First-principles data

Within hybrid DFT (HSE06), the neutral Ga_Se defect (site 3 of 4) in a sheet of In7GaSe8 (supercell size: 32 atoms) is found to have a calculated gap between filled and empty levels of 0.000 eV.
The Sn_Pb defect (next to 5 S and 1 Se) in Pb4S3Se (Cmmm) (1 of 16 replaced) was studied in DFT (LDA), where its substitution energy equals 0.29 eV.
Li substituting for Cu in SrCuGe (P4/nmm) (1 in 8) was studied in r2SCAN-L, where its density of states within about 0.4 eV of the Fermi level equals 0.519 states/eV per atom.
Within vdW-DF-cx, the Ti_Al defect (next to 1 N) in Al6C3N2 (R-3m) (1 of 24 replaced) is found to have a calculated gap between filled and empty levels of 0.000 eV.